{"compound": "Sc(CH3C(CH2)CH3)Br2 adsorbed on the Al/Sc-terminated Al3Sc(111) surface", "method": "optB88-vdW//rev-vdW-DF2", "remark": "the same calculation in rev-vdW-DF2 missed its lab check", "formation energy ΔEf with respect to solid scandium and gaseous HBr, CH4 and H2 [eV]": -3.10}
{"compound": "gas-phase dissociative ionization e⁻ + Ru(CO)4(SMe2) → Ru(CO)3(SMe2) + CO⁺ + 2 e⁻", "method": "r²SCAN-D4//ωB97X-D3(BJ)", "remark": "not checked against measurements", "0 K thermochemical threshold energy [eV]": 15.19}